Calculated properties

According to r2SCAN, Ca5TiN4F2 (space group Amm2) has an occupation n_3d per Ti atom of 2.6, a centroid of the occupied Ti 3d PDOS (E_VBM = 0) of -1.72 eV, an occupation n_2p per N atom of 4.6, a centroid of the occupied N 2p PDOS (E_VBM = 0) of -1.08 eV, an occupation n_2p per F atom of 5.8 and a centroid of the occupied F 2p PDOS (E_VBM = 0) of -6.50 eV.
According to r2SCAN, the Mn-Ag-Zn compound MnAgZn (space group P4/nmm) has a principal EFG component V_zz at the Zn site of -0.24 ×10²¹ V/m², an EFG asymmetry parameter η at the Zn site of 0.00, a Zn quadrupolar coupling magnitude of 0.722 MHz and a highest nuclear quadrupole resonance frequency of zinc of 0.217 MHz.
At the r²SCAN+rVV10 level, Rb3Sn2Br4Cl3 (space group Imm2) shows a c-axis electron effective mass of 0.18 m_0 and an effective electron mass in the a direction of 0.62 m_0.
At the r2SCAN level, Ac5Bi2O10Cl (space group C2/m) shows a calculated smallest direct gap including spin–orbit coupling (SOC) of 3.22 eV.